{"formula": "Sc6C3S2", "sg": "C2/m", "xc": "r2SCAN", "remark": "metallic, and in good metals electrons carry most of the heat", "bulk-to-shear modulus ratio": 1.37, "speed of sound (longitudinal) [km/s]": 7.95, "transverse wave speed cT [km/s]": 4.84, "vm [km/s]": 5.34, "Debye temperature θD [K]": 628, "κph,min [W m⁻¹ K⁻¹]": 1.5}
{"formula": "Ag₂ZnNiF₆", "sg": "P1̄", "xc": "r²SCAN+U", "bulk-to-shear modulus ratio": 5.90, "speed of sound (longitudinal) [km/s]": 4.46, "transverse wave speed cT [km/s]": 1.66, "vm [km/s]": 1.88, "Debye temperature θD [K]": 243, "κph,min [W m⁻¹ K⁻¹]": 0.81}
{"formula": "CaRhAl₁₁", "sg": "C2/m", "xc": "r2SCAN", "remark": "metallic, and in good metals electrons carry most of the heat", "bulk-to-shear modulus ratio": 2.04, "speed of sound (longitudinal) [km/s]": 6.73, "transverse wave speed cT [km/s]": 3.67, "vm [km/s]": 4.09, "Debye temperature θD [K]": 475, "κph,min [W m⁻¹ K⁻¹]": 1.2}
{"formula": "quaternary Heusler MnCoRhSn", "sg": "F-43m", "xc": "r2SCAN", "remark": "metallic, and in good metals electrons carry most of the heat", "bulk-to-shear modulus ratio": 2.22, "speed of sound (longitudinal) [km/s]": 5.28, "transverse wave speed cT [km/s]": 2.80, "vm [km/s]": 3.13, "Debye temperature θD [K]": 383, "κph,min [W m⁻¹ K⁻¹]": 1.0}
{"formula": "NiPt₆Zn₅", "sg": "Immm", "xc": "r2SCAN", "remark": "metallic, and in good metals electrons carry most of the heat", "bulk-to-shear modulus ratio": 2.77, "speed of sound (longitudinal) [km/s]": 4.37, "transverse wave speed cT [km/s]": 2.16, "vm [km/s]": 2.42, "Debye temperature θD [K]": 299, "κph,min [W m⁻¹ K⁻¹]": 0.83}
{"formula": "Sr₂HfO₄", "sg": "P4₂/ncm", "xc": "r2SCAN", "bulk-to-shear modulus ratio": 2.02, "speed of sound (longitudinal) [km/s]": 5.74, "transverse wave speed cT [km/s]": 3.13, "vm [km/s]": 3.49, "Debye temperature θD [K]": 420, "κph,min [W m⁻¹ K⁻¹]": 1.1}
{"formula": "Ca2LaPd", "sg": "Cmcm", "xc": "r2SCAN", "bulk-to-shear modulus ratio": 1.94, "speed of sound (longitudinal) [km/s]": 3.31, "transverse wave speed cT [km/s]": 1.83, "vm [km/s]": 2.04, "Debye temperature θD [K]": 190, "κph,min [W m⁻¹ K⁻¹]": 0.38}
{"formula": "V₄S₉Br₄", "sg": "P4/nmm", "xc": "r²SCAN+rVV10", "bulk-to-shear modulus ratio": 1.90, "speed of sound (longitudinal) [km/s]": 3.00, "transverse wave speed cT [km/s]": 1.67, "vm [km/s]": 1.86, "Debye temperature θD [K]": 190, "κph,min [W m⁻¹ K⁻¹]": 0.42}
{"formula": "La₈GeP₅", "sg": "I4̄", "xc": "r²SCAN+rVV10", "remark": "metallic, and in good metals electrons carry most of the heat", "bulk-to-shear modulus ratio": 1.98, "speed of sound (longitudinal) [km/s]": 4.37, "transverse wave speed cT [km/s]": 2.40, "vm [km/s]": 2.68, "Debye temperature θD [K]": 268, "κph,min [W m⁻¹ K⁻¹]": 0.58}
{"formula": "Cu₂NiGe", "sg": "I4/mmm", "xc": "r2SCAN", "remark": "metallic, and in good metals electrons carry most of the heat", "bulk-to-shear modulus ratio": 3.39, "speed of sound (longitudinal) [km/s]": 5.06, "transverse wave speed cT [km/s]": 2.33, "vm [km/s]": 2.62, "Debye temperature θD [K]": 343, "κph,min [W m⁻¹ K⁻¹]": 1.0}
{"formula": "Zn₃In₂Se₆", "sg": "R3", "xc": "r²SCAN+rVV10", "bulk-to-shear modulus ratio": 2.05, "speed of sound (longitudinal) [km/s]": 3.76, "transverse wave speed cT [km/s]": 2.05, "vm [km/s]": 2.28, "Debye temperature θD [K]": 232, "κph,min [W m⁻¹ K⁻¹]": 0.51}
{"formula": "Mg₄In", "sg": "I4/m", "xc": "r2SCAN", "remark": "metallic, and in good metals electrons carry most of the heat", "bulk-to-shear modulus ratio": 2.01, "speed of sound (longitudinal) [km/s]": 4.78, "transverse wave speed cT [km/s]": 2.61, "vm [km/s]": 2.91, "Debye temperature θD [K]": 307, "κph,min [W m⁻¹ K⁻¹]": 0.70}
{"formula": "CaV(AsO₄)₂", "sg": "C2/m", "xc": "r²SCAN+U", "bulk-to-shear modulus ratio": 1.44, "speed of sound (longitudinal) [km/s]": 5.81, "transverse wave speed cT [km/s]": 3.49, "vm [km/s]": 3.86, "Debye temperature θD [K]": 491, "κph,min [W m⁻¹ K⁻¹]": 1.3}
{"formula": "ZrTi₂Pd₄Sb₄", "sg": "Pm", "xc": "r2SCAN", "remark": "metallic, and in good metals electrons carry most of the heat", "bulk-to-shear modulus ratio": 2.91, "speed of sound (longitudinal) [km/s]": 4.42, "transverse wave speed cT [km/s]": 2.15, "vm [km/s]": 2.41, "Debye temperature θD [K]": 265, "κph,min [W m⁻¹ K⁻¹]": 0.66}
{"formula": "ScNiIrIn", "sg": "F4̄3m", "xc": "r2SCAN", "remark": "metallic, and in good metals electrons carry most of the heat", "bulk-to-shear modulus ratio": 5.78, "speed of sound (longitudinal) [km/s]": 4.30, "transverse wave speed cT [km/s]": 1.61, "vm [km/s]": 1.83, "Debye temperature θD [K]": 216, "κph,min [W m⁻¹ K⁻¹]": 0.66}
{"formula": "CsHg₂", "sg": "Imma", "xc": "r2SCAN", "remark": "metallic, and in good metals electrons carry most of the heat", "bulk-to-shear modulus ratio": 2.85, "speed of sound (longitudinal) [km/s]": 1.50, "transverse wave speed cT [km/s]": 0.73, "vm [km/s]": 0.83, "Debye temperature θD [K]": 73, "κph,min [W m⁻¹ K⁻¹]": 0.15}